With transition-state theory on optB88-vdW//r2SCAN+rVV10, we obtain for the reaction N-H* + TiI4 → N-TiI3* + HI on a-Si3N4 surface bearing 4.3 NH2 groups and 4.3 NH groups per nm² (surface cell area 1.16 nm², p = 10 Pa) (remark: r2SCAN+rVV10 missed its lab check on sticking probabilities; its edge-sharing tetrahedra may be unusually reactive; one patch of a glass that a learned potential made; other bonds change too; the adsorbed by-product has given its proton to another atom; the slab has a lower form) a log10 of the reverse rate constant in s⁻¹ at 250 °C of 5.6.

Calculations on the reaction MoO2Br2 → MoO2Br* + Br* at a full inhibitor layer of acetylacetone (enol) (bound by Hacac → C5H7O2* + ½ H2; 3.4 per nm²), less one molecule per cell, on pristine (100) surface of TiN (surface cell area 1.78 nm², p = 10 Pa) with transition-state theory on rev-vdW-DF2//r2SCAN+rVV10 (remark: not checked against measurements; from a constrained structure, not a true saddle; the top may be a constrained point on the way into the layer; with estimated vibrations) yield a log10 of the reverse rate constant in s⁻¹ at 400 °C of -11.4 and a log10 of the reactive sticking coefficient at 400 °C of -1.0.

With transition-state theory on rev-vdW-DF2//r2SCAN+rVV10, we obtain for the reaction MoCl5 → MoCl4* + Cl* at a full inhibitor layer of tris(dimethylamino)(methyl)silane (bound by SiMe(NMe2)3 → SiC5H15N2* + C2H6N*; 1.3 per nm²), less one molecule per cell, on bare W(110) (1.48 nm² cell, gas at 10 Pa) (remark: not checked against measurements; other bonds change too; with estimated vibrations) a log10 of the reverse rate constant in s⁻¹ at 400 °C of 7.4.

Calculations on the reaction Hf(NMe2)4 → C8H23HfN4* + H* (by C-H scission; Hf(NMe2)4 = tetrakis(dimethylamido)hafnium) at a full inhibitor layer of pivalic acid (bound by tBuCOOH → C5H9O2* + ½ H2; 3.4 per nm²), less one molecule per cell, on clean Cu(111) surface (surface cell area 1.48 nm², p = 10 Pa) with transition-state theory on rev-vdW-DF2//r2SCAN+rVV10 (remark: not checked against measurements; no path to this product was searched; the inhibitors move aside, over an unknown barrier; with estimated vibrations) yield a log10 of the reverse rate constant in s⁻¹ at 250 °C of 6.7.

With transition-state theory on HSE06-D3(BJ)//r2SCAN+rVV10, we obtain for the reaction O-[C5H13O2Si]* + Hf(OtBu)4 → O-Hf(OtBu)3* + [C5H13O2Si]OtBu* (Hf(OtBu)4 = tetrakis(tert-butoxo)hafnium) at a full inhibitor layer of trimethoxy(propyl)silane (bound by Si(nPr)(OMe)3 + H* → SiC5H13O2* + CH4O; 2.5 per nm²) on a-HfO2 with a surface OH coverage of 6.7 per nm² (surface cell area 1.19 nm², p = 10 Pa) (remark: not checked against measurements; a higher saddle may lie on the way; an unconfirmed saddle; one patch of a glass that a learned potential made; other bonds change too; with estimated vibrations) a log10 of the reverse rate constant in s⁻¹ at 250 °C of 3.0.

Calculations on the reaction CH3O3S* → CH3* + O3S* at a full inhibitor layer of methanesulfonic acid (bound by MeSO3H → CH3SO3* + ½ H2; 5.7 per nm²) on clean Ru(0001) surface (A = 1.57 nm² per cell) with transition-state theory on optB88-vdW//r2SCAN+rVV10 (remark: r2SCAN+rVV10 missed its lab check on layers' densities and losses; a product that is written as adsorbed lies loose; the products may lie far above their lowest places) yield a log10 of the reverse rate constant in s⁻¹ at 250 °C of 13.0.

With transition-state theory on optB88-vdW//r2SCAN+rVV10, we obtain for the reaction [C4H10O3P]H* + Hf(NMe2)4 → [C4H10O3P]Hf(NMe2)3* + HNMe2 (Hf(NMe2)4 = tetrakis(dimethylamido)hafnium) at a full inhibitor layer of butylphosphonic acid (bound by BuPO3H2 + OH* → PC4H10O3* + H2O; 4.5 per nm²), less one molecule per cell, on hydroxylated (-111) surface of monoclinic ZrO2, with 4.5 bridging OH groups per nm² (surface cell area 1.33 nm², p = 10 Pa) (remark: not checked against measurements; a chelated product may be lower; from a constrained structure, not a true saddle; the reference layer relaxed to a lower form; the top may be a constrained point on the way into the layer; with estimated vibrations) a log10 of the reverse rate constant in s⁻¹ at 250 °C of 2.4.

Calculations on the reaction Mo(NtBu)2(NMe2)2 → Mo(NtBu)2(NMe2)* + NMe2* (Mo(NtBu)2(NMe2)2 = bis(tert-butylimido)bis(dimethylamido)molybdenum) at a full inhibitor layer of pyridine (bound by pyridine → C5H4N* + ½ H2; 4.6 per nm²), less one molecule per cell, on bare Mo(110) (1.54 nm² cell, gas at 10 Pa) with transition-state theory on r2SCAN+rVV10 (remark: not checked against measurements; from a constrained structure, not a true saddle; the top may be a constrained point on the way into the layer; with estimated vibrations) yield a log10 of the reverse rate constant in s⁻¹ at 250 °C of -2.2 and a log10 of the reactive sticking coefficient at 250 °C of -23.2.

With transition-state theory on HSE06-D3(BJ)//r2SCAN+rVV10, we obtain for the reaction O-H* + HfCl4 → O-HfCl3* + HCl at a full inhibitor layer of acetic acid (bound by AcOH + OH* → C2H3O2* + H2O; 3.9 per nm²), less one molecule per cell, on amorphous Ta2O5 with 4.7 OH per nm² (1.27 nm² cell, gas at 10 Pa) (remark: not checked against measurements; one patch of a glass that a learned potential made; other bonds change too; the slab has a lower form; with estimated vibrations) a log10 of the reverse rate constant in s⁻¹ at 250 °C of 9.0, a −k_B d ln k_des/d(1/T) of the gaseous product at 250 °C of 0.47 eV and a log10 k_des (k_des in s⁻¹) for the gaseous product at 250 °C of 10.9.

Calculations on the reaction O-H* + MoCp2H2 → O-MoH2(C5H5)* + CpH (with that O pulled off the surface; MoCp2H2 = bis(cyclopentadienyl)dihydridomolybdenum) on Cu2O(100) with bridging OH at an areal density of 5.6/nm², standing in for copper's native oxide (surface cell area 1.43 nm², p = 10 Pa) with transition-state theory on r2SCAN+rVV10 (remark: this method missed its lab check on sticking probabilities; other bonds change too; with estimated vibrations) yield a log10 of the reverse rate constant in s⁻¹ at 250 °C of 4.8.

With transition-state theory on HSE06-D3(BJ)//r2SCAN+rVV10, we obtain for the reaction O-H* + SiCl4 → O-SiCl3* + HCl on a-SiO2 with a surface OH coverage of 4.1 per nm² (surface cell area 1.45 nm², p = 10 Pa) (remark: r2SCAN+rVV10 missed its lab check on sticking probabilities; one patch of a glass that a learned potential made; the slab has a lower form) a log10 of the reverse rate constant in s⁻¹ at 250 °C of -0.6 and a log10 of the reactive sticking coefficient at 250 °C of -10.0.

With transition-state theory on rev-vdW-DF2//r2SCAN+rVV10, we obtain for the reaction MoCl5 → MoCl4* + Cl* at a full inhibitor layer of 3-hexyne (bound by hexyne → C6H9* + ½ H2; 3.4 per nm²) on clean Co(0001) surface (surface cell area 1.47 nm², p = 10 Pa) (remark: not checked against measurements; a product has no bond to the surface, and might desorb; each molecule is taken to wait as the bound ion; from a constrained structure, not a true saddle; with estimated vibrations) a log10 of the reverse rate constant in s⁻¹ at 400 °C of 8.9.